First-principles data

When an isolated neutral Ru–In atom pair (lowest electronic state found, relative to the separated-atom limit) is calculated with scalar-relativistic r2SCAN (remark: not checked against measurements), the potential energy of interaction with the atoms 1.4 Å apart is 42.61 eV, the potential energy of interaction with the atoms 1.5 Å apart is 27.56 eV, the potential energy of interaction with the atoms 1.6 Å apart is 17.57 eV, the potential energy of interaction with the atoms 1.8 Å apart is 5.971 eV, the potential energy of interaction with the atoms 2 Å apart is 0.864 eV and the potential energy of interaction with the atoms 2.2 Å apart is -1.159 eV.
When an isolated neutral Ti–Tc atom pair (lowest electronic state found, relative to the separated-atom limit) is calculated with scalar-relativistic LDA (remark: not checked against measurements), the potential energy of interaction with the atoms 0.25 Å apart is 9762.9 eV, the potential energy of interaction with the atoms 0.3 Å apart is 6500.0 eV, the potential energy of interaction with the atoms 0.35 Å apart is 4352.9 eV, the potential energy of interaction with the atoms 0.4 Å apart is 3021.6 eV, the potential energy of interaction with the atoms 0.45 Å apart is 2170.1 eV and the potential energy of interaction with the atoms 0.5 Å apart is 1592.9 eV.
We ran scalar-relativistic r2SCAN on an isolated neutral Si–Cl atom pair (lowest electronic state found, relative to the separated-atom limit) (remark: not checked against measurements) and found that its potential energy of interaction with the atoms 1.5 Å apart is 2.554 eV, its potential energy of interaction with the atoms 1.6 Å apart is -0.584 eV and its potential energy of interaction with the atoms 1.8 Å apart is -3.616 eV.
When an isolated neutral Nb–Au atom pair (lowest electronic state found, relative to the separated-atom limit) is calculated with scalar-relativistic ωB97M-V (remark: not checked against measurements), the potential energy of interaction with the atoms 0.35 Å apart is 10842.7 eV, the potential energy of interaction with the atoms 0.4 Å apart is 7456.0 eV, the potential energy of interaction with the atoms 0.45 Å apart is 5205.0 eV, the potential energy of interaction with the atoms 0.5 Å apart is 3696.4 eV, the potential energy of interaction with the atoms 0.6 Å apart is 2009.6 eV and the potential energy of interaction with the atoms 0.7 Å apart is 1168.6 eV.
When an isolated neutral Rb–Ag atom pair (lowest electronic state found, relative to the separated-atom limit) is calculated with scalar-relativistic LDA (remark: not checked against measurements), the potential energy of interaction with the atoms 2.2 Å apart is -0.435 eV, the potential energy of interaction with the atoms 2.4 Å apart is -1.337 eV and the potential energy of interaction with the atoms 2.6 Å apart is -1.777 eV.
When an isolated neutral Rb–Mo atom pair (lowest electronic state found, relative to the separated-atom limit) is calculated with scalar-relativistic MP2 (remark: not checked against measurements), the potential energy of interaction with the atoms 1 Å apart is 198.9 eV, the potential energy of interaction with the atoms 1.1 Å apart is 129.7 eV, the potential energy of interaction with the atoms 1.2 Å apart is 85.52 eV, the potential energy of interaction with the atoms 1.3 Å apart is 56.94 eV, the potential energy of interaction with the atoms 1.4 Å apart is 38.16 eV and the potential energy of interaction with the atoms 1.5 Å apart is 25.74 eV.
We ran scalar-relativistic PBE0 on an isolated neutral Ne–Ti atom pair (lowest electronic state found, relative to the separated-atom limit) (remark: not checked against measurements) and found that its potential energy of interaction with the atoms 0.9 Å apart is 68.57 eV, its potential energy of interaction with the atoms 1 Å apart is 46.00 eV, its potential energy of interaction with the atoms 1.1 Å apart is 30.42 eV, its potential energy of interaction with the atoms 1.2 Å apart is 19.77 eV, its potential energy of interaction with the atoms 1.3 Å apart is 12.73 eV and its potential energy of interaction with the atoms 1.4 Å apart is 8.213 eV.
We ran scalar-relativistic LDA on an isolated pair of neutral Sr and Os atoms (lowest electronic state found, relative to the separate atoms) (remark: not checked against measurements; lacks spin-orbit coupling, which matters here) and found that its potential energy of interaction with the atoms 1.8 Å apart is 1.328 eV, its potential energy of interaction with the atoms 2 Å apart is -1.577 eV and its potential energy of interaction with the atoms 2.2 Å apart is -2.512 eV.
We ran scalar-relativistic CCSD(T) on an isolated neutral B–N atom pair (lowest electronic state found, relative to the separated-atom limit) (remark: not checked against measurements) and found that its potential energy of interaction with the atoms 0.7 Å apart is 36.07 eV, its potential energy of interaction with the atoms 0.8 Å apart is 17.27 eV, its potential energy of interaction with the atoms 0.9 Å apart is 6.455 eV and its potential energy of interaction with the atoms 1 Å apart is 0.483 eV.
We ran scalar-relativistic CCSD(T) on an isolated neutral Li–Au atom pair (lowest electronic state found, relative to the separated-atom limit) (remark: not checked against measurements) and found that its potential energy of interaction with the atoms 1.5 Å apart is 1.360 eV, its potential energy of interaction with the atoms 1.6 Å apart is -0.233 eV and its potential energy of interaction with the atoms 1.8 Å apart is -2.074 eV.
When an isolated neutral Fe–In atom pair (lowest electronic state found, relative to the separated-atom limit) is calculated with scalar-relativistic CCSD(T) (remark: not checked against measurements), the potential energy of interaction with the atoms 0.8 Å apart is 366.1 eV, the potential energy of interaction with the atoms 0.9 Å apart is 234.8 eV, the potential energy of interaction with the atoms 1 Å apart is 152.9 eV, the potential energy of interaction with the atoms 1.1 Å apart is 100.7 eV, the potential energy of interaction with the atoms 1.8 Å apart is 4.777 eV and the potential energy of interaction with the atoms 2 Å apart is 1.454 eV.
When an isolated neutral Ca–Os atom pair (lowest electronic state found, relative to the separated-atom limit) is calculated with scalar-relativistic ωB97M-V (remark: not checked against measurements), the potential energy of interaction with the atoms 0.7 Å apart is 644.8 eV, the potential energy of interaction with the atoms 0.8 Å apart is 377.9 eV and the potential energy of interaction with the atoms 0.9 Å apart is 225.1 eV.
We ran scalar-relativistic MP2 on an isolated neutral Fe–Pd atom pair (lowest electronic state found, relative to the separated-atom limit) (remark: not checked against measurements; less sure, as one determinant describes the pair poorly) and found that its potential energy of interaction with the atoms 1.2 Å apart is 42.47 eV, its potential energy of interaction with the atoms 1.5 Å apart is 9.934 eV and its potential energy of interaction with the atoms 1.6 Å apart is 5.454 eV.
When an isolated neutral B–Ti atom pair (lowest electronic state found, relative to the separated-atom limit) is calculated with scalar-relativistic CCSD(T) (remark: not checked against measurements), the potential energy of interaction with the atoms 1.5 Å apart is 0.129 eV.
When an isolated pair of neutral O and Ar atoms (lowest electronic state found, relative to the separate atoms) is calculated with scalar-relativistic LDA (remark: not checked against measurements), the potential energy of interaction with the atoms 2.4 Å apart is -0.138 eV, the potential energy of interaction with the atoms 2.6 Å apart is -0.136 eV and the potential energy of interaction with the atoms 2.8 Å apart is -0.108 eV.
We ran scalar-relativistic r2SCAN on an isolated neutral Br–Hf atom pair (lowest electronic state found, relative to the separated-atom limit) (remark: not checked against measurements; lacks spin-orbit coupling, which matters here) and found that its potential energy of interaction with the atoms 1.1 Å apart is 129.9 eV, its potential energy of interaction with the atoms 1.2 Å apart is 84.87 eV, its potential energy of interaction with the atoms 1.3 Å apart is 55.52 eV, its potential energy of interaction with the atoms 1.4 Å apart is 35.69 eV, its potential energy of interaction with the atoms 1.5 Å apart is 22.19 eV and its potential energy of interaction with the atoms 1.6 Å apart is 13.05 eV.